Simulation summary

amorphous indium gallium zinc oxide with an atomic ratio of In:Ga:Zn = 10:1:1, O atom (neighbours In at 2.08 Å (which has 6 O), In at 2.18 Å (6 O), In at 2.26 Å (6 O), In at 2.63 Å (5 O); 2.6 Å from the defect) at an O vacancy (charge 0; the missing O was bonded to 2 In and 1 Zn; nearest metals In at 1.7 Å, In at 1.9 Å, Zn at 2.1 Å, In at 3.4 Å and In at 3.5 Å) by HSE06 on r2SCAN geometries (remark: such values missed their lab check; a learned potential made the glass; it may ionize in a larger cell) -> ¹⁷O quadrupole coupling constant (C_Q) 1.13 MHz, η (EFG) 0.38
amorphous indium gallium zinc oxide with an atomic ratio of In:Ga:Zn = 1:1:2, O atom (neighbours Ga at 1.89 Å (which has 3 O), Zn at 1.98 Å (4 O), Zn at 2.07 Å (4 O), In at 2.27 Å (6 O); 2.43 Å from the defect) at an O vacancy (charge 0; the missing O was bonded to 2 Ga and 1 Zn; nearest metals Ga at 1.4 Å, Ga at 1.4 Å, Zn at 2.1 Å, In at 3.1 Å and Zn at 3.2 Å) by r2SCAN (remark: such values missed their lab check; a learned potential made the glass) -> ¹⁷O quadrupole coupling constant (C_Q) -2.53 MHz, η (EFG) 0.85
reduced-density amorphous InGaZnO₄ (ρ = 4.75 g cm⁻³), O atom (bonded to 2 Ga and 1 Zn at 1.82 to 1.94 Å) (the higher in coupling of 2 such), quenched sample no. 6, free of defects by LAK on r2SCAN geometries (remark: such values missed their lab check; a learned potential made the glass) -> ¹⁷O quadrupole coupling constant (C_Q) 5.54 MHz
amorphous indium gallium zinc oxide with an atomic ratio of In:Ga:Zn = 2:1:2, O atom (bonded to 1 Ga and 3 Zn; 3.09 Å from the defect) at an O vacancy holding one H (charge -1; as H on metal; the missing O was bonded to 2 In and 2 Zn; nearest metals Zn at 2.0 Å, In at 2.1 Å, In at 2.3 Å, Zn at 2.4 Å and Ga at 2.7 Å) by LAK on r2SCAN geometries (remark: such values missed their lab check; a learned potential made the glass; it may ionize in a larger cell; metals trap two of the electrons, and in HSE06 such forms are almost never as stable as charge +1) -> ¹⁷O quadrupole coupling constant (C_Q) -1.62 MHz
a-In-Zn-O (cation ratio In:Zn = 5:1), O atom (bonded to 4 In at 2.09 to 2.40 Å) (the lower in coupling of 2 such), quenched sample no. 2, free of defects by r2SCAN (remark: such values missed their lab check; a learned potential made the glass; the sign means little, as η is near 1) -> ¹⁷O quadrupole coupling constant (C_Q) 2.71 MHz, η (EFG) 0.98
a-In-Ga-O (cation ratio In:Ga = 3:1), O atom (bonded to 2 In and 2 Ga at 1.84 to 2.41 Å), quenched sample no. 4, free of defects by LAK on r2SCAN geometries (remark: such values missed their lab check; a learned potential made the glass) -> ¹⁷O quadrupole coupling constant (C_Q) -3.23 MHz
amorphous In-Ga oxide (In:Ga = 1:1), O atom (bonded to 2 In and 1 Ga; 3.23 Å from the defect) at interstitial H (charge +1; as a hydroxyl; nearest metals In at 2.6 Å, In at 2.7 Å, In at 2.7 Å, In at 3.0 Å and Ga at 3.0 Å) by HSE06 on r2SCAN geometries (remark: such values missed their lab check; a learned potential made the glass; includes a lasting rearrangement of the glass) -> ¹⁷O quadrupole coupling constant (C_Q) 5.83 MHz
a-In-Ga-O (cation ratio In:Ga = 1:5), O atom (bonded to 3 Ga; 2.86 Å from the defect) at an O vacancy holding one H (charge +1; as H on metal; the missing O was bonded to 3 Ga; nearest metals Ga at 1.8 Å, Ga at 1.8 Å, Ga at 2.2 Å, Ga at 3.5 Å and Ga at 3.9 Å) by HSE06 on r2SCAN geometries (remark: such values missed their lab check; a learned potential made the glass) -> ¹⁷O quadrupole coupling constant (C_Q) 5.11 MHz
amorphous indium gallium zinc oxide with an atomic ratio of In:Ga:Zn = 3:2:1, O atom (bonded to 3 In and 1 Zn at 1.93 to 2.27 Å), quenched sample no. 1, free of defects by HSE06 on r2SCAN geometries (remark: such values missed their lab check; a learned potential made the glass) -> ¹⁷O quadrupole coupling constant (C_Q) 1.84 MHz
a-In-Zn-O (cation ratio In:Zn = 1:5), O atom (bonded to 1 In and 3 Zn; 3.04 Å from the defect) at an O vacancy holding one H (charge -1; as H on metal; the missing O was bonded to 4 Zn; nearest metals Zn at 1.8 Å, Zn at 1.9 Å, Zn at 2.4 Å, Zn at 2.6 Å and Zn at 3.2 Å) by LAK on r2SCAN geometries (remark: such values missed their lab check; a learned potential made the glass; it may ionize in a larger cell; metals trap two of the electrons, and in HSE06 such forms are almost never as stable as charge +1) -> ¹⁷O quadrupole coupling constant (C_Q) 1.31 MHz
amorphous In-Ga-Zn oxide (In:Ga:Zn = 1:3:2), O atom (bonded to 2 Ga and 1 Zn; 3.03 Å from the defect) at interstitial H (charge +1; as a hydroxyl; nearest metals Ga at 2.5 Å, In at 2.6 Å, Zn at 2.7 Å, Ga at 2.9 Å and Ga at 3.3 Å) by r2SCAN (remark: such values missed their lab check; a learned potential made the glass) -> ¹⁷O quadrupole coupling constant (C_Q) 4.50 MHz, η (EFG) 0.24
amorphous indium gallium zinc oxide with an atomic ratio of In:Ga:Zn = 2:1:1, O atom (bonded to 3 In and 1 Ga; 2.55 Å from the defect) at interstitial H (charge +1; as a hydroxyl; nearest metals In at 2.4 Å, In at 2.5 Å, Ga at 2.6 Å, In at 2.8 Å and In at 3.0 Å) by LAK on r2SCAN geometries (remark: such values missed their lab check; a learned potential made the glass) -> ¹⁷O quadrupole coupling constant (C_Q) 1.73 MHz
a-Ga-Zn-O (cation ratio Ga:Zn = 5:1), O atom (of a hydroxyl; neighbours Ga at 1.89 Å (which has 5 O), Ga at 1.94 Å (3 O); H at 0.970 Å; 0.97 Å from the defect) at interstitial H (charge -1; as a hydroxyl; nearest metals Ga at 2.4 Å, Ga at 2.4 Å, Zn at 2.9 Å, Ga at 2.9 Å and Ga at 3.3 Å) by r2SCAN (remark: such values missed their lab check; a learned potential made the glass; metals trap two of the electrons, and in HSE06 such forms are almost never as stable as charge +1) -> ¹⁷O quadrupole coupling constant (C_Q) 7.90 MHz, η (EFG) 0.76
a-In-Ga-O (cation ratio In:Ga = 2:1), O atom (bonded to 3 In at 2.05 to 2.15 Å), quenched sample no. 2, free of defects by HSE06 on r2SCAN geometries (remark: such values missed their lab check; a learned potential made the glass) -> ¹⁷O quadrupole coupling constant (C_Q) 4.62 MHz
a-In-Zn-O (cation ratio In:Zn = 2:1), O atom (bonded to 2 In and 1 Zn; to 2 In and 2 Zn without the defect; 2.41 Å from the defect) at an O vacancy (charge +2; the missing O was bonded to 3 In and 1 Zn; nearest metals In at 2.1 Å, In at 2.2 Å, Zn at 2.3 Å, In at 2.7 Å and Zn at 3.2 Å) by r2SCAN (remark: such values missed their lab check; a learned potential made the glass; includes a lasting rearrangement of the glass) -> ¹⁷O quadrupole coupling constant (C_Q) 6.36 MHz, η (EFG) 0.47
amorphous indium gallium zinc oxide with an atomic ratio of In:Ga:Zn = 5:1:3, O atom (bonded to 3 In and 1 Ga; to 2 In and 1 Ga without the defect; 2.68 Å from the defect) at an O vacancy (charge 0; the missing O was bonded to 2 In and 1 Zn; nearest metals In at 1.4 Å, In at 2.1 Å, Zn at 2.2 Å, In at 3.2 Å and Zn at 3.3 Å) by r2SCAN (remark: such values missed their lab check; a learned potential made the glass) -> ¹⁷O quadrupole coupling constant (C_Q) -3.33 MHz, η (EFG) 0.69
a-In-Zn-O (cation ratio In:Zn = 1:3), O atom (bonded to 4 Zn; 3.09 Å from the defect) at an O vacancy (charge +2; the missing O was bonded to 1 In and 3 Zn; nearest metals Zn at 1.9 Å, In at 2.6 Å, Zn at 2.7 Å, Zn at 2.7 Å and Zn at 3.1 Å) by LAK on r2SCAN geometries (remark: such values missed their lab check; a learned potential made the glass) -> ¹⁷O quadrupole coupling constant (C_Q) 1.55 MHz
amorphous In-Ga-Zn oxide (In:Ga:Zn = 2:3:1), O atom (bonded to 3 In and 1 Zn; 3.34 Å from the defect) at an O vacancy (charge +2; the missing O was bonded to 1 In and 2 Ga; nearest metals Ga at 2.2 Å, In at 2.3 Å, Ga at 2.4 Å, Ga at 3.4 Å and Zn at 3.5 Å) by r2SCAN (remark: such values missed their lab check; a learned potential made the glass) -> ¹⁷O quadrupole coupling constant (C_Q) 1.48 MHz, η (EFG) 0.54
a-In-Zn-O (cation ratio In:Zn = 1:1), O atom (bonded to 2 In and 2 Zn at 1.97 to 2.16 Å), quenched sample no. 3, free of defects by LAK on r2SCAN geometries (remark: such values missed their lab check; a learned potential made the glass) -> ¹⁷O quadrupole coupling constant (C_Q) -3.10 MHz
amorphous In-Ga-Zn oxide (In:Ga:Zn = 5:1:6), O atom (bonded to 1 In, 1 Ga and 1 Zn; 3.28 Å from the defect) at an O vacancy holding one H (charge +1; as H on metal; the missing O was bonded to 2 In and 2 Zn; nearest metals Zn at 2.0 Å, In at 2.2 Å, Zn at 2.2 Å, In at 2.3 Å and Ga at 3.7 Å) by HSE06 on r2SCAN geometries (remark: such values missed their lab check; a learned potential made the glass) -> ¹⁷O quadrupole coupling constant (C_Q) 6.41 MHz
amorphous indium gallium zinc oxide with an atomic ratio of In:Ga:Zn = 1:3:6, O atom (bonded to 1 In and 2 Zn; to 1 In and 3 Zn without the defect; 3.11 Å from the defect) at interstitial H (charge -1; as a hydroxyl; nearest metals Zn at 2.4 Å, Zn at 2.7 Å, In at 2.7 Å, In at 2.7 Å and In at 2.8 Å) by LAK on r2SCAN geometries (remark: such values missed their lab check; a learned potential made the glass; metals trap two of the electrons, and in HSE06 such forms are almost never as stable as charge +1; includes a lasting rearrangement of the glass) -> ¹⁷O quadrupole coupling constant (C_Q) 3.96 MHz
amorphous indium gallium zinc oxide with an atomic ratio of In:Ga:Zn = 4:2:3, O atom (neighbours In at 2.09 Å (which has 5 O), In at 2.12 Å (5 O), In at 2.20 Å (6 O); H at 2.30 Å; 2.3 Å from the defect) at interstitial H (charge -1; as H on metal; nearest metals Zn at 1.6 Å, In at 1.9 Å, In at 2.4 Å, In at 3.1 Å and In at 3.2 Å) by r2SCAN (remark: such values missed their lab check; a learned potential made the glass; usually not the lowest form at this charge; includes a lasting rearrangement of the glass) -> ¹⁷O quadrupole coupling constant (C_Q) 5.27 MHz, η (EFG) 0.41
amorphous indium gallium zinc oxide with an atomic ratio of In:Ga:Zn = 4:1:1, O atom (bonded to 2 In and 1 Ga at 1.99 to 2.12 Å), quenched sample no. 1, free of defects by r2SCAN with semicore states (remark: such values missed their lab check; a learned potential made the glass) -> ¹⁷O quadrupole coupling constant (C_Q) 3.94 MHz
amorphous indium gallium zinc oxide with an atomic ratio of In:Ga:Zn = 3:1:1, O atom (bonded to 4 In; 2.99 Å from the defect) (the higher in coupling of 2 such) at interstitial H (charge -1; as H on metal; nearest metals In at 2.0 Å, In at 2.0 Å, In at 2.8 Å, In at 2.9 Å and In at 3.0 Å) by LAK on r2SCAN geometries (remark: such values missed their lab check; a learned potential made the glass; usually not the lowest form at this charge; includes a lasting rearrangement of the glass) -> ¹⁷O quadrupole coupling constant (C_Q) 2.49 MHz